DFT results

Formula  Symmetry  System  Theory  Remark  Result
fluorinated (-111) surface of monoclinic HfO2 with 18.3 F atoms per nm²  -  ligand transfer F* + SiCl2(CH3)2 → Cl* + SiFCl(CH3)2, which hands Cl to a top Hf atom (originally bonded to 5 F and 3 O), in-plane supercell area: 1.31 nm2  transition-state theory on r2SCAN+rVV10  this method missed its lab check on barriers; a lower path may exist; the starting site has a lower form; the surface is metastable, as it has a lower form  log10 of the gas-surface reaction rate per open site in s⁻¹ at 1 Torr and 150 °C, gas phase as the initial state -10.5; log10 of the gas-surface reaction rate per open site in s⁻¹ at 1 Torr and 250 °C, gas phase as the initial state -8.4; log10 of the gas-surface reaction rate per open site in s⁻¹ at 1 Torr and 350 °C, gas phase as the initial state -7.0; base-10 logarithm of the forward rate constant in s⁻¹ at 150 °C, with the adsorbed state as the initial state -4.8; base-10 logarithm of the forward rate constant in s⁻¹ at 250 °C, with the adsorbed state as the initial state -1.6; base-10 logarithm of the forward rate constant in s⁻¹ at 350 °C, with the adsorbed state as the initial state 0.5
amorphous oxide with a metal composition of In:Ga:Zn = 4:1:1  -  O atom (neighbours Ga at 1.81 Å (which has 4 O), In at 2.18 Å (6 O), In at 2.20 Å (5 O); 2.52 Å from the defect) at an O vacancy (charge +2; the missing O was bonded to 3 In and 1 Ga; nearest metals In at 2.2 Å, Ga at 2.2 Å, In at 2.4 Å, In at 2.7 Å and Zn at 3.0 Å), broadened by 1 eV, energy scale aligned to the experimental peak of ZnO  LAK with a full core hole on r2SCAN geometries  not checked against measurements; a learned potential made the glass; includes a lasting rearrangement of the glass  O K-edge absorption cross section at the 1st of 3 peaks 0.85 Mb; X-ray absorption cross-section σ at the 2nd of 3 O K-edge peaks 0.89 Mb; O K-edge XANES peak cross-section (peak 3 of 3) 0.34 Mb
hydrogenated amorphous silicon nitride (SiN:H) with 20% H (modelled as Si44N62H26)  -  reaction Si-H + H2O → Si-OH + H2 of one molecule with one Si-H bond, at one 1.48 Å bond picked for a low transition state, with the attacked Si bonded to 1 H and 3 N, and the leaving H to 1 Si  PBE0-D3(BJ) on r2SCAN+rVV10 geometries  barely checked against measurements; the glass is a bond-switching model; other bonds change too; probably about 0.2 eV too low, to judge by coupled cluster on molecules  transition-state energy relative to the gas-phase molecule and pristine glass 0.91 eV; activation energy relative to the molecule's lowest-energy state next to the bond 1.67 eV
methylated a-SiO2 (SiOCH model) with 2.8 Si-CH3 and 1.4 OH per nm²  -  reaction C-H* + RuO4 → C-(RuO4·H)* at a full inhibitor layer of 1,3-dimethylimidazol-2-ylidene (bound by IMe + H* → C5H9N2*; 0.7 per nm²), 1.45 nm² periodic slab model  r2SCAN+rVV10  not checked against measurements; an unconfirmed saddle; one patch of a glass that a learned potential made; the slab may have a lower form  saddle-point energy relative to the isolated reactants 0.72 eV; surface reaction barrier starting from the adsorbed state 1.21 eV; transition-state energy difference between the inhibited and uninhibited surfaces (inhibited − uninhibited, each at its best site) -0.06 eV
amorphous indium gallium zinc oxide (In:Ga:Zn = 1:1:2 in atomic ratio) with interstitial hydrogen  -  q = 0, H–Zn = 1.73 and 1.96 Å, nearest O at 2.28 Å from H  DFT (r2SCAN)  a learned potential made the glass  q_Bader(H) -0.20 e
monoclinic HfO2(010) between TiN(001) electrodes  -  O atom (bonded to 3 Hf at 2.06 to 2.25 Å and 1 La at 2.38 Å; bonded to the added La; 4.4 Å into the monoclinic HfO2(010) from the electrode's outer plane) at La on Hf's site (2.8 Å into the monoclinic HfO2(010) from the electrode's outer plane) in a stack  PBEsol ΔSCF on r2SCAN geometries  atoms' shifts narrowly missed their lab check; one small model of the interface; the stack has a lower, rebuilt form; the shift's zero is unsure by a few tenths of an eV  O 1s core-level shift relative to the mean binding energy 3 to 5.5 Å from the metal in defect-free monoclinic HfO2(010) -0.05 eV; initial-state O 1s binding-energy shift with respect to the mean peak position 3–5.5 Å from the metal in monoclinic HfO2(010) without the defect -0.15 eV; final-state contribution to the O 1s core-level shift relative to the average line 3 to 5.5 Å from the metal in defect-free monoclinic HfO2(010) 0.10 eV
isolated Ti atom on substrate-free 1H-MoSe2 single layer with two side-by-side through-thickness Se divacancies  -  as-landed position, N_sheet = 77 with PBC  r2SCAN+rVV10  -  absolute HOMO level on the vacuum scale, atom side -5.14 eV; E_LUMO vs. vacuum level on the side with the atom -4.71 eV
β-Si3N4(0001) surface terminated with 6.0 NH2 and 6.0 NH per nm²  -  band of the scissor of NH2 bonded to Si (3 modes per cell) at the reacting site after the step N-H* + Hf(NEtMe)4 → N-Hf(NEtMe)3* + HNEtMe, slab model with a cell area of 1.5 nm²  DFT (PBEsol)  not checked against measurements; the product may have lower forms; rough, from few k-points  in-plane IR intensity per cell (x + y) 37 km/mol
amorphous oxide with a metal composition of In:Ga:Zn = 3:2:1  -  In atom (bonded to 5 O; 2.91 Å from the defect) at interstitial H (charge -1; as a hydroxyl; nearest metals Ga at 2.4 Å, Zn at 2.6 Å, In at 2.7 Å, Ga at 2.8 Å and In at 2.9 Å)  LAK on r2SCAN geometries  such values missed their lab check, which had only other elements; a learned potential made the glass; it may ionize in a larger cell; metals trap two of the electrons, and in HSE06 such forms are almost never as stable as charge +1  C_Q(¹¹⁵In) 107 MHz
clean RuAl(110)  -  C atom (in C10H8Co; bonded to H, 2 C and Co; one of 8 alike) of reacted CoCp2 (split into C10H8Co (on Ru) and 2 × H (on Ru)), surface coverage 1.00 nm⁻²  PBEsol ΔSCF on r2SCAN+rVV10 geometries  its lab check passed, but had no case like this; other products may be lower  Fermi-referenced C 1s XPS binding energy calibrated to a single measured peak 284.62 eV
α-PbO2-type TiO2 with 2 Nd for Ti and 1 O vacancy in 12 formula units  -  lowest arrangement found, stress-free  DFT (PBEsol)  the same calculation in r2SCAN+rVV10 missed its lab check; the rutile cell is partly reconstructed; the rutile cell can't hold a distortion that may lower it; the α-PbO2-type cell is partly reconstructed; these methods wrongly put other TiO2 phases below rutile; the α-PbO2-type cell's phonons weren't tested  E − E_rutile -100.4 meV per formula unit
amorphous InGaZnO4 quenched at 3 K/ps  -  quenched structure 5, no defects  r2SCAN ΔSCF  such values missed their lab check; a learned potential made the glass  change in the mean O 1s − In 3d binding energy difference relative to crystalline In2O3 0.18 eV; shift in the mean binding-energy separation (O 1s minus Ga 2p) with respect to crystalline β-Ga2O3 -0.25 eV; change in the mean O 1s − Zn 2p binding energy difference relative to crystalline ZnO -0.17 eV
Al(hfac) adsorbed on Rh(111)  -  hfac: hexafluoroacetylacetonate  RPBE//rev-vdW-DF2  the same calculation in rev-vdW-DF2 missed its lab check  E_f [Al(s)/H2O(g)/CH4(g)/HF(g)/H2(g) references] 9.78 eV
dissociative electron attachment to gas-phase CHF2CF2CH2F giving CHF2CF2CHF⁻ (a weakly bound complex of fragments) + H  -  parent molecule: 1,1,2,2,3-pentafluoropropane  PBE0-D3(BJ)//ωB97X-D3(BJ)  not checked against measurements  thermochemical threshold at 0 K 1.72 eV
Ru(chd)(CO)3 adsorbed on Ru(0001) precovered with 1.3 chd per nm²  -  1.59 nm² cell, chd: 1,3-cyclohexadiene  optB88-vdW//rev-vdW-DF2  the same calculation in rev-vdW-DF2 missed its lab check on clean surfaces; the search may have missed a lower arrangement of the layer  chemisorption or physisorption energy (negative if bound) -3.45 eV; change in E_ads with respect to the pristine surface (positive = less strongly bound) 0.00 eV
Ti(CH2)(CH3) on Al-terminated Al3Ti(110)  -  -  r2SCAN+rVV10//rev-vdW-DF2  the same calculation in rev-vdW-DF2 missed its lab check; may include the slab's own magnetism  energy of formation from Ti(s), CH4(g) and H2(g) 0.81 eV
alpha-gallia  R-3c, rhombohedral  interstitial C  DFT (r2SCAN)  the spin is unsure; a lower state may be missing  number of unpaired electrons (q = +4) 0.0; number of unpaired electrons (q = +2) 0.0; number of unpaired electrons (q = -1) 1; number of unpaired electrons (q = -2) 0.0; C local moment for q = -1 (PAW sphere) 0.28 μB
H-containing amorphous SiOCN (11 at.% H, simulated as Si40O40N18C10H14)  -  reaction Si-C + H2O → Si-OH + H-C of one molecule with one Si-C bond, at one 1.86 Å bond picked as typical, with the attacked Si bonded to 2 O, 1 N and 1 C, and the leaving C to 2 H and 2 Si at angles of 109°, 110° and 112° to the bond, with the molecule beside it, before it reacts  r2SCAN+rVV10  the glass is a bond-switching model  distance of the departing carbon atom from the attacked silicon atom 1.86 Å; Si–O_mol distance at the attacked Si 5.34 Å; distance between the attacking molecule's oxygen and the transferring hydrogen 0.97 Å; distance d(C–H) between the leaving and transferred atoms 3.78 Å
gas-phase dissociative electron attachment e⁻ + BMe(OMe)2 → B(OMe)2 + CH3⁻  -  -  r2SCAN-D4//ωB97X-D3(BJ)  not checked against measurements  thermochemical threshold at 0 K 4.30 eV
alpha-aluminium oxide  R-3c, rhombohedral  F–Mg complex (F_O–Mg_Al), ground-state configuration in each charge state  hybrid DFT (HSE06)  the pair may not be bound; not checked against measurements  relaxation volume in charge state -2 with the Fermi level at the valence band maximum 11.5 Å³; V_rel (q = -2, EF = CBM) -4.9 Å³; strain derivative of the defect formation energy, dE_f/dε, for biaxial tension in the (001) plane, q = -2, EF at the VBM -501 meV/%; strain sensitivity of the defect formation energy under [100] uniaxial tensile stress, signed minimum over orientations (q = -2, Fermi level at VBM) -193 meV/%; max ∂E_form/∂ε for [100] uniaxial stress, tension positive, maximum taken over orientations, charge state q = -2, εF = VBM -165 meV/%
the aqueous conversion of [ZrCl3(OH)2(H2O)]⁻ (octahedral, singlet) to [ZrCl3(OH)2(H2O)2]⁻ (pentagonal bipyramidal, singlet)  -  balanced by liquid water  r2SCAN-D4/SMD//B3LYP-D4 with no outer waters  not checked against measurements  standard Gibbs energy change at 25 °C 35.4 kJ/mol
single gas-phase pair of neutral As and Ta atoms  -  lowest state identified, spin-unrestricted SCF  scalar-relativistic r2SCAN  -  total spin squared ⟨S²⟩ at an interatomic distance of 0.35 Å 0.00; total spin squared ⟨S²⟩ at an interatomic distance of 0.4 Å 0.00; total spin squared ⟨S²⟩ at an interatomic distance of 0.45 Å 0.00; total spin squared ⟨S²⟩ at an interatomic distance of 0.5 Å 0.00; total spin squared ⟨S²⟩ at an interatomic distance of 0.6 Å 0.00; total spin squared ⟨S²⟩ at an interatomic distance of 0.7 Å 0.00
subsurface O interstitial at the Si-terminated NiSi2(111) surface  -  adsorbate density 5.9 O nm⁻² (3/cell), lowest-energy position of the weakest-bound atom for depths from 2.58 to 5.16 Å, remaining adsorbates on the surface  BEEF-vdW on rescaled rev-vdW-DF2 geometries  the same calculation in rev-vdW-DF2 missed its lab check on pure metals; the layer reconstructs the surface, and other reconstructions may be lower; reference state: metastable, as a structure with a displaced host atom lies lower  energy relative to the adsorbed state O* 1.78 eV
amorphous HfO2 on amorphous SiO2 (model 2)  -  Si atom (bonded to 4 O at 1.58 to 1.65 Å; 0.8 Å into the amorphous SiO2 from the interface) in a stack  PBEsol ΔSCF on HSE06 geometries  atoms' shifts narrowly missed their lab check; one small model of the interface; the frozen core made Si's shifts 12% too large in test molecules  Si 2p CLS vs. mean BE inside a-SiO2 -0.73 eV; Si 2p XPS shift (initial-state part, referenced to the average peak position inside the amorphous SiO2 film) -0.36 eV; final-state contribution to the Si 2p core-level shift relative to the mean line inside the amorphous SiO2 -0.37 eV
decomposition of chemisorbed or physisorbed CHOH to surface-bound COH and H on Co/Si-terminated CoSi2(110)  -  -  rev-vdW-DF2  this method missed its lab check  forward activation barrier from the adsorbed reactant 1.02 eV
θ-TaN  P-6m2  Mo on Ta's site  DFT (PBEsol)  not checked against measurements  lowest eigenvalue of the elastic dipole tensor (positive for lattice expansion) -5.2 eV; intermediate eigenvalue of the elastic dipole tensor (positive for lattice expansion) -3.3 eV; elastic dipole tensor, max. principal value (> 0 for expansion) -3.3 eV
anatase titania  I41/amd, tetragonal  Fe substitutional on Ti, charge +1, spin 3/2, about D2d symmetry, nucleus: Ti with 6 O at 1.91 to 2.01 Å, 3.8 Å from the atom with the most spin, mean of 4 alike  PBEsol on HSE06 geometries  hardly checked against measurements for such a metal; a lower, rearranged state exists  isotropic hyperfine parameter a for ⁴⁷Ti -0.47 MHz; titanium-47 axial hyperfine parameter b, defined by A∥ = a + 2b -0.19 MHz
monoclinic (P21/c) Hf0.25Zr0.75O2 with Ge on 3.12% of the cation sites  -  stress-free, one quasi-random Zr24Hf7GeO64 cell  r2SCAN+rVV10  -  density (ρ) 6.762 g/cm³; effective phonon frequency of the polar modes 348 cm-1
rutile-type TiO2 with 1 Zr substituted for Ti per 8 formula units  -  (110)-oriented film, in-plane lattice parameters fixed to those of IrO2, space group P1  r2SCAN+rVV10  not checked against measurements; for one orientation of the dopants  energy cost of straining the stress-free cell 113.1 meV per formula unit; average in-plane stress (tensile positive) 3.8 GPa; basal-parameter misfit strain imposed on the film plane (+ tensile, − compressive) -3.28 %; in-plane misfit strain from the c lattice constant (tensile positive) 5.63 %
the gas-phase ion-pair formation e⁻ + GeHMe2Cl → GeMe2Cl⁺ + H⁻ + e⁻  -  -  CCSD(T)//ωB97X-D3(BJ)  not checked against measurements  thermochemical threshold at 0 K 9.80 eV
oxidation of the Ge–Si bond in the SiGe cluster model GeH3-SiH3 by H2O2 in aqueous solution  -  3 more waters included explicitly, 1 mol dm⁻³ etchant, oxidation proceeds stepwise  ωB97M-V/C-PCM//B3LYP-D4  this method missed its lab check; ωB97M-V's barriers for Ge and SiGe are far above those from measured etch rates  Gibbs free energy barrier at 25 °C (largest rise from the reactants or any preceding minimum) 141.8 kJ/mol; log10 of the pseudo-first-order Eyring rate constant per bond in s⁻¹ at 25 °C and 1 mol/L etchant -12.0
amorphous Ga-Zn-O with Ga:Zn = 5:1  -  O atom (bonded to 1 Ga and 2 Zn; 2.68 Å from the defect) at an O vacancy holding one H (charge -1; as H on metal; the missing O was bonded to 2 Ga and 1 Zn; nearest metals Ga at 1.2 Å, Ga at 1.8 Å, Zn at 2.5 Å, Ga at 3.3 Å and Ga at 3.3 Å)  LAK on r2SCAN geometries  such values missed their lab check; a learned potential made the glass; metals trap two of the electrons, and in HSE06 such forms are almost never as stable as charge +1  ¹⁷O NMR quadrupolar coupling parameter C_Q 5.37 MHz